Simulation summary

| formula | symmetry | system | method | remark | result |
|---|---|---|---|---|---|
| α-cristobalite SiO2(101) with a surface NH2 density of 4.9 nm⁻² | - | C atom (in C9H24HfN3; bonded to 3 H and N; one of 3 alike) of the adsorbed product of the step N-H* + Hf(NEtMe)4 → N-Hf(NEtMe)3* + HNEtMe, coverage 0.61 × 10¹⁴ cm⁻² | r2SCAN ΔSCF on r2SCAN+rVV10 geometries | not checked against measurements; one of several forms of this termination; the surface is metastable, as it has a lower form; the product may have lower forms | C 1s core-level shift (CLS) vs. C bonded to 3 H and N in gas-phase TEMAH, averaged over 4 such atoms -1.04 eV; initial-state component of the C 1s core-level shift (CLS) with respect to C bonded to 3 H and N in the free Hf(NEtMe)4 molecule, averaged over the 4 such atoms -0.62 eV; final-state (screening) contribution to the C 1s core-level shift relative to C bonded to 3 H and N in gaseous Hf(NEtMe)4, a mean over 4 such atoms -0.42 eV |
| AlN(10-10), with one NH2 on each top Al and one H on each top N | - | C atom (bonded to 3 H and N; one of 8 alike) of intact adsorbed Hf(NMe2)4, coverage 1.08 per nm² | r2SCAN ΔSCF on r2SCAN+rVV10 geometries | not checked against measurements | carbon 1s core-electron binding-energy shift relative to C bonded to 3 H and N in gaseous Hf(NMe2)4, averaged over 8 such atoms -1.42 eV; initial-state contribution to the C 1s core-level binding-energy shift relative to C bonded to 3 H and N in gaseous Hf(NMe2)4, averaged over 8 such atoms -0.52 eV; final-state (screening) contribution to the C 1s core-level shift relative to C bonded to 3 H and N in gaseous Hf(NMe2)4, a mean over 8 such atoms -0.90 eV |
| O(2×1)/Mo(110) with threefold-hollow adsorption at θ_O = 0.5 | - | C atom (bonded to H, 2 C and Ru; one of 4 alike) of intact adsorbed tricarbonyl(1,3-cyclohexadiene)ruthenium, coverage 0.89 × 10¹⁴ cm⁻² | RPBE ΔSCF on r2SCAN+rVV10 geometries | not checked against measurements; a bond of the surface opens | core-level C 1s binding-energy shift (relative to C bonded to H, 2 C and Ru in gaseous Ru(chd)(CO)3, a mean over 4 such atoms, after adding the adsorbate-free surface's work function) -1.43 eV |
| hydroxylated (-111) surface of monoclinic ZrO2 with 4.5 bridging OH groups per nm² | - | C atom (bonded to 3 H and N; one of 8 alike) of intact adsorbed Sn(NMe2)4, coverage 0.75 × 10¹⁴ cm⁻² | r2SCAN ΔSCF on r2SCAN+rVV10 geometries | not checked against measurements; a bond of the surface opens | shift in C 1s binding energy from that of C bonded to 3 H and N in tetrakis(dimethylamido)tin(IV) vapour -1.20 eV; initial-state contribution to the C 1s core-level shift relative to C bonded to 3 H and N in gas-phase Sn(NMe2)4 0.10 eV; final-state effect in the C 1s core-level binding energy shift with respect to C coordinated to 3 H and N in gas-phase TDMASn -1.30 eV |
| hydroxylated (0001) surface of α-Al2O3 with a bridging OH density of 15.3 nm⁻² | - | C atom (in C2H5Al; bonded to 3 H and Al) of the adsorbed product of the step O-AlMe2* + O → O-AlMe(CH2)* + OH (earlier: AlMe3 monomer binds at O-H and loses Me as CH4), coverage 0.73 × 10¹⁴ cm⁻² | PBEsol ΔSCF on r2SCAN+rVV10 geometries | not checked against measurements; the product may have lower forms | C 1s CLS (reference: C bonded to 3 H and Al in TMAl gas) -1.86 eV |
| SiO2/4H-SiC (polar faces) | - | C atom (bonded to 4 Si at 1.86 to 1.90 Å; 3.2 Å from the defect's centre; 0.7 Å into the 4H-SiC from the interface at the C face (000-1) of 4H-SiC) at Si on C's site (charge 0; 0.4 Å into the 4H-SiC from the interface at the C face (000-1) of 4H-SiC) in a stack | HSE06 ΔSCF | atoms' shifts narrowly missed their lab check; one small model of the interface | C 1s BE shift (reference: mean peak position inside defect-free 4H-SiC) 0.09 eV |
| pristine Cu(111) | - | C atom (bonded to 3 H and C; C-C 1.52 Å; one of 2 alike) of intact adsorbed Ti(OiPr)4, coverage 0.67 × 10¹⁴ cm⁻² | r2SCAN ΔSCF on r2SCAN+rVV10 geometries | not checked against measurements; the hole is probably overscreened in this small cell; a charge-transfer final state, so the main line may lie higher | core-level C 1s binding-energy shift (relative to C bonded to 3 H and C in gaseous Ti(OiPr)4, after adding the adsorbate-free surface's work function) 1.18 eV; final-state (screening) part of the C 1s shift (relative to C bonded to 3 H and C in gaseous Ti(OiPr)4, after adding the adsorbate-free surface's work function) -0.89 eV |
| Si(100)-(2×1) with every dimer capped by one OH and one H, the OH groups aligned on one side of the row | - | C atom (in a molecule with no bond to the surface; bonded to 2 H, N and C; one of 3 alike) of intact adsorbed NEt3, coverage 0.85 × 10¹⁴ cm⁻² | r2SCAN ΔSCF on r2SCAN+rVV10 geometries | not checked against measurements; the surface is metastable, as it has a lower form | core-level C 1s binding-energy shift (relative to C bonded to 2 H, N and C in gaseous NEt3) -0.55 eV; initial-state part of the C 1s shift (relative to C bonded to 2 H, N and C in gaseous NEt3) 0.55 eV; final-state (screening) part of the C 1s shift (relative to C bonded to 2 H, N and C in gaseous NEt3) -1.10 eV |
| 4H-silicon carbide | #186 | gold at an interstitial site, 4H polytype, charge +1, on the Si site with 4 C at 1.89 to 1.90 Å, atom: C with 3 Si at 1.80 to 1.82 Å and 1 Au at 2.05 Å, 2.1 Å from the defect | r2SCAN ΔSCF | such values missed their lab check | C 1s XPS chemical shift vs. the equivalent site in the defect-free crystal -0.61 eV; C 1s core-level binding energy shift relative to the average over C sites in the perfect crystal -0.58 eV; initial-state component of the carbon 1s XPS chemical shift, referenced to the same crystallographic site in the defect-free host -0.45 eV; ΔE_B(C 1s) due to final-state effects (vs. the same site in the pristine host) -0.16 eV |
| amorphous HfO2 with 6.7 OH per nm² | - | C atom (bonded to 2 H and 2 C; one of 2 alike) of intact adsorbed BuNH2, coverage 0.84 per nm² | r2SCAN ΔSCF on r2SCAN+rVV10 geometries | not checked against measurements; one small patch, and a learned potential made the glass | core-level C 1s binding-energy shift (relative to C bonded to 2 H and 2 C in gaseous BuNH2, a mean over 2 such atoms) -0.84 eV; initial-state part of the C 1s shift (relative to C bonded to 2 H and 2 C in gaseous BuNH2, a mean over 2 such atoms) 0.25 eV; final-state (screening) part of the C 1s shift (relative to C bonded to 2 H and 2 C in gaseous BuNH2, a mean over 2 such atoms) -1.09 eV |
| O-terminated TiN(111) (1 ML of O on the sites of the next N layer, with H on one third of the O atoms) | - | C atom (in C12H35HfN4; bonded to 3 H and N; one of 4 alike) of reacted Hf(NEtMe)4 (turned into C12H35HfN4 (with H3 from the slab, on O)), coverage 0.62 × 10¹⁴ cm⁻² | RPBE ΔSCF on r2SCAN+rVV10 geometries | not checked against measurements; an idealized termination; other products may be lower; the hole is probably overscreened in this small cell | core-level C 1s binding-energy shift (relative to C bonded to 3 H and N in gaseous Hf(NEtMe)4, a mean over 4 such atoms, after adding the adsorbate-free surface's work function) -0.41 eV |
| bare Ru(0001) | - | C atom (bonded to 3 H and C; one of 2 alike) of intact adsorbed HNEt2, coverage 0.99 per nm² | r2SCAN ΔSCF on r2SCAN+rVV10 geometries | not checked against measurements | core-level C 1s binding-energy shift (relative to C bonded to 3 H and C in gaseous HNEt2, after adding the adsorbate-free surface's work function) -0.78 eV; initial-state part of the C 1s shift (relative to C bonded to 3 H and C in gaseous HNEt2, after adding the adsorbate-free surface's work function) 1.66 eV; final-state (screening) part of the C 1s shift (relative to C bonded to 3 H and C in gaseous HNEt2, after adding the adsorbate-free surface's work function) -2.44 eV |
| hydroxylated anatase TiO2(001) surface (4.7 terminal OH/nm²) | - | C atom (bonded to 3 H and C; C-C 1.48 Å) of intact adsorbed acetylacetone (enol), coverage 0.78 × 10¹⁴ cm⁻² | PBEsol ΔSCF on r2SCAN+rVV10 geometries | not checked against measurements; the real surface's full reconstruction is left out | C 1s XPS chemical shift vs. C bonded to 3 H and one C (1.49 Å bond to its heavy neighbor) in gaseous acetylacetone -0.11 eV |
| pristine β-Si3N4(0001) | - | C atom (bonded to 3 H and C; C-C 1.52 Å) of intact adsorbed GaEt3, coverage 0.67 × 10¹⁴ cm⁻² | PBEsol ΔSCF on r2SCAN+rVV10 geometries | not checked against measurements; the surface is metastable, as it has a lower form; partly dissociated, with a bond stretched by over 18%; at best metastable, as a reacted form is lower | BE(C 1s) − BE(C 1s of C bonded to 3 H and C in gaseous GaEt3) 0.45 eV |
| hydroxylated β-Ga2O3(010) (5.8 terminal OH/nm², 5.8 bridging OH/nm²) | - | C atom (in C2H6GaO; bonded to 3 H and O) of the adsorbed product of the step O-GaMe2* + N2O → O-GaMe(OMe)* + N2 (earlier: GaMe3 binds at O-H and loses Me as CH4), coverage 0.73 × 10¹⁴ cm⁻² | r2SCAN ΔSCF on r2SCAN+rVV10 geometries | not checked against measurements; the product may have lower forms | E_B(C 1s) − E_B(C 1s, C bonded to 3 H and Ga in gas-phase GaMe3) 1.77 eV; initial-state component of the C 1s core-level binding energy shift, referenced to C bonded to 3 H and Ga in isolated gas-phase GaMe3 2.35 eV; C 1s core-level shift, final-state (screening) term, referenced to C bound to 3 H and Ga in gaseous Ga(CH3)3 -0.58 eV |
| O(2×1)/W(110) with threefold-hollow adsorption at θ_O = 0.5 | - | C atom (in C2H6In; bonded to 3 H and In; one of 2 alike) of the adsorbed product of the step InMe3 → InMe2* + Me*, coverage 0.88 × 10¹⁴ cm⁻² | RPBE ΔSCF on r2SCAN+rVV10 geometries | not checked against measurements; the product may have lower forms | E_B(C 1s) + Φ(adsorbate-free surface) − E_B(C 1s, C bonded to 3 H and In in gas-phase InMe3) -1.21 eV |